Calculated properties

- free-standing (101) slab of polar orthorhombic (Pca21) ZrO₂ with 8 cation layers, c as polar axis, positive polar surface functionalized with OH⁻ and negative one with H⁺, areal density 1 per 37 Å² each: HSE06 on r2SCAN+rVV10 geometries (remark: not checked against measurements) E_surf (mean of both faces, relative to the crystal and free H2O at 0 K) 1.15 J m-2, energy measured from the monoclinic (P21/c) bulk and a reservoir of free H₂O at 0 K 396.5 meV per cation, parent bulk phase energy with the monoclinic (P21/c) bulk set to zero 62.7 meV per cation, H₂O adsorption energy per pair of charges placed on the faces, relative to the clean slab (negative if exothermic) -2.890 eV
- free-standing (101) slab of polar orthorhombic (Pca21) HfO₂ with 4 cation layers, polarization along c, 1 F⁻ adsorbed on the positive surface and 1 O replaced by F on the negative surface per 36 Å² cell: HSE06 on r2SCAN+rVV10 geometries (remark: not checked against measurements) E_surf (mean of both faces, relative to the crystal and free HF and H2O at 0 K) 0.99 J m-2, energy with respect to the bulk monoclinic (P21/c) phase and isolated HF and H₂O molecules at 0 K 633.3 meV per cation, parent bulk phase energy with the monoclinic (P21/c) bulk set to zero 72.4 meV per cation, ΔE per added surface charge pair vs. the bare slab (HF consumed, H₂O released, ΔE < 0 is favorable) -3.624 eV, electron potential energy in vacuum outside the positive polar surface minus that outside the negative one -0.70 eV, IP − IP_bare (each from the bulk valence band edge and averaged over both faces) 1.19 eV
- free-standing (112) slab of tetragonal (P42/nmc) Hf₀.₅Zr₀.₅O₂ with 8 cation layers, indices based on a 3.6 × 3.6 × 5.2 Å unit cell, layered Hf/Zr ordering, 1 adsorbed HF per face, 37 Å² surface cell: r2SCAN on r2SCAN+rVV10 geometries (remark: not checked against measurements; it may have no barrier to the lower form; only metastable) E_surf (mean of both faces, relative to the crystal and free HF at 0 K) 0.45 J m-2, energy measured from the monoclinic (P21/c) bulk and a reservoir of free HF at 0 K 241.3 meV per cation